PET-OMat-S+D3(BJ) (machine-learned potential) predicts that COTe in R3m, no. 160 has a lowest optical phonon at the zone centre (negative if imaginary) of 109.4 cm⁻¹.
DFT (PBEsol) gives BaZrP2 in R-3m, no. 166 a lowest optical phonon at the zone centre (negative if imaginary) of 102.5 cm⁻¹.
r2SCAN meta-GGA predicts that UHg2 in P6/mmm, no. 191 ((0001)-plane biaxial strain: +3.6%, cell clamped out of plane) (remark: doubtful) has a lowest optical phonon at the zone centre (negative if imaginary) of 44.79 cm⁻¹.
DFT (PBEsol) predicts that Pd5Al in Cmmm has a lowest optical phonon at the zone centre (negative if imaginary) of 126.3 cm⁻¹.
SevenNet-0 (machine-learned potential) predicts that NbNi4 in I4/m, no. 87 has a lowest optical phonon at the zone centre (negative if imaginary) of 151.1 cm⁻¹.
DFT (PBEsol) predicts that ZrAu7 in Fm-3m, no. 225 has a lowest optical phonon at the zone centre (negative if imaginary) of 41.52 cm⁻¹.
PET-OMat-S (machine-learned potential) gives nickel(II) titanate in Pnma, no. 62 a lowest optical phonon at the zone centre (negative if imaginary) of -238.5 cm⁻¹.
PET-OMat-S (machine-learned potential) predicts that H4MnP3NS6 in R3, no. 146 has a lowest optical phonon at the zone centre (negative if imaginary) of 75.03 cm⁻¹.
PET-OMat-S (machine-learned potential) predicts that CaMn3SiGe3O12 in R-3 (remark: not the ground state) has a lowest optical phonon at the zone centre (negative if imaginary) of -54.60 cm⁻¹.
PET-OMat-S (machine-learned potential) gives Ti6NiS2 in P-62m a lowest optical phonon at the zone centre (negative if imaginary) of 138.0 cm⁻¹.
rVV10 gives C30H32N2O2 in P-1, no. 2 (at 4 GPa) (remark: doubtful: the cell isn't fully relaxed) a lowest optical phonon at the zone centre (negative if imaginary) of 71.38 cm⁻¹.
MACE-MPA-0 (machine-learned potential) gives CaScAg2Ge2 in P-3m1, no. 164 a lowest optical phonon at the zone centre (negative if imaginary) of 27.10 cm⁻¹.
DFT (PBEsol) predicts that Co2Ti3Ge4 in C2/m, no. 12 has a lowest optical phonon at the zone centre (negative if imaginary) of 76.48 cm⁻¹.
EAM (force field) gives CoNiCu3 in Imm2, no. 44 a lowest optical phonon at the zone centre (negative if imaginary) of 96.80 cm⁻¹.
r2SCAN meta-GGA gives Sr2PdPt5Al4 in Cmmm, no. 65 a lowest optical phonon at the zone centre (negative if imaginary) of 48.26 cm⁻¹.
HISS predicts that TaPd2Ni in I4/mmm, no. 139 has a lowest optical phonon at the zone centre (negative if imaginary) of 124.6 cm⁻¹.